Compound & Case & Functional & Remark & Gibbs energy of reaction at 200 °C and 1 bar [kJ/mol] & Gibbs energy of reaction at 300 °C and 1 bar [kJ/mol] & Gibbs energy of reaction at 400 °C and 1 bar [kJ/mol] \\
\hline
gas-phase reaction HfCp2Cl2 + SiH3OH → Hf(OSiH3)CpCl2 + CpH & second reactant: a molecular model of a lone silanol, in its smallest model; surface modeled: silica & ωB97M-V//ωB97X-D3(BJ) & not checked against measurements & -25.0 & -26.3 & -27.4 \\